Ti3Cd on amorphous Al2O3 | r2SCAN (remark: a learned potential made the glass) | vacuum work function of the separated metal slab 3.63 eV | work of separation with slabs frozen at the interface geometry 2.07 J/m^2
Ir3Zr on amorphous ZrO2 | r2SCAN (remark: a learned potential made the glass) | vacuum work function of the separated metal slab 3.84 eV | work of separation with slabs frozen at the interface geometry 3.23 J/m^2
MgNi on an a-HfSiO₄ substrate | r2SCAN (remark: a learned potential made the glass) | vacuum work function of the separated metal slab 3.28 eV | work of separation with slabs frozen at the interface geometry 1.33 J/m^2
AuNi on an a-ZrO₂ substrate | r2SCAN (remark: a learned potential made the glass) | vacuum work function of the separated metal slab 4.81 eV | work of separation with slabs frozen at the interface geometry 1.24 J/m^2
HfNb on an a-ZrO₂ substrate | r2SCAN (remark: a learned potential made the glass) | vacuum work function of the separated metal slab 3.70 eV | work of separation with slabs frozen at the interface geometry 3.93 J/m^2
Cr₃Ir on an a-HfO₂ substrate | r2SCAN (remark: a learned potential made the glass) | vacuum work function of the separated metal slab 4.21 eV | work of separation with slabs frozen at the interface geometry 3.00 J/m^2
Nb₃Zr on an a-HfO₂ substrate | r2SCAN (remark: a learned potential made the glass) | vacuum work function of the separated metal slab 3.65 eV | work of separation with slabs frozen at the interface geometry 3.15 J/m^2
AgPt on amorphous Al2O3 | r2SCAN (remark: a learned potential made the glass) | vacuum work function of the separated metal slab 4.20 eV | work of separation with slabs frozen at the interface geometry 0.745 J/m^2